BaTaO2N (BTON) (Pmc21, orthorhombic), (120) surface / r2SCAN+rVV10 / surface formation energy 1.52 J m⁻²
NaAlTe2(0001) surface (P3121, trigonal) / r²SCAN / surface formation energy 0.31 J m⁻²
RuCuZn2(111) surface (Fm-3m, cubic) / r²SCAN / surface formation energy 1.86 J m⁻²
NaCoMn2S4 (Pmn21), (120) surface / r²SCAN / surface formation energy 0.46 J m⁻²
Mn3Fe4Pd(133) surface (Fmmm, orthorhombic) / r²SCAN / surface formation energy 1.83 J m⁻²
Pt3Ge2(111) surface (Cmcm, orthorhombic) / r²SCAN / surface formation energy 1.18 J m⁻²
Rh7IrAl8(321) surface (Pm-3m, cubic) / r²SCAN / surface formation energy 2.29 J m⁻²
GaTi3N2(20-23) surface (P63/mmc, hexagonal) / r²SCAN / surface formation energy 2.13 J m⁻²
SmScRu2Si2(012) surface (Pmn21, orthorhombic) / r²SCAN / surface formation energy 1.52 J m⁻²
Ba3RuNb4O14F(110) surface (P4bm, tetragonal) / r²SCAN / surface formation energy 1.06 J m⁻²
WRe3(210) surface (P42/mmc, tetragonal) / r²SCAN / surface formation energy 3.47 J m⁻²
YFe3(01-12) surface (R-3m, rhombohedral) / r²SCAN / surface formation energy 1.69 J m⁻²
KLiLa5MoTc4O18(100) surface (Pc, monoclinic) / r²SCAN (remark: may be polar) / surface formation energy 1.45 J m⁻²
Bi3Ni3O11(100) surface (Pn-3, cubic) / r²SCAN / surface formation energy 0.91 J m⁻²
FeGa (P4/mmm), (100) surface / r²SCAN / surface formation energy 1.45 J m⁻²
SrCaVWO6(01-1) surface (P-1, triclinic) / r²SCAN (remark: may be polar) / surface formation energy 1.37 J m⁻²
FeMoCl6(11-21) surface (P-62m, hexagonal) / r2SCAN+U+rVV10 (remark: may be polar) / surface formation energy 0.24 J m⁻²
Pt5Cd4In8(071) surface (Amm2, orthorhombic) / r²SCAN / surface formation energy 0.79 J m⁻²
LiBC (lithium borocarbide) (P63/mmc, hexagonal), (0001) surface / r²SCAN / surface formation energy 1.25 J m⁻²
Mn2Al5 (P63/mmc), (20-21) surface / r²SCAN / surface formation energy 1.58 J m⁻²
CrMoO3(01-12) surface (R3c, rhombohedral) / r²SCAN (remark: may be polar) / surface formation energy 1.53 J m⁻²
Ba3SrAl2Os2O12 (Pn-3m), (310) surface / r²SCAN (remark: may be polar) / surface formation energy 1.44 J m⁻²
Mo3Mn(113) surface (P4/mmm, tetragonal) / r²SCAN (remark: perhaps lowered by a distortion) / surface formation energy 2.82 J m⁻²
Cs2LaF5(101) surface (Pnma, orthorhombic) / r²SCAN / surface formation energy 0.26 J m⁻²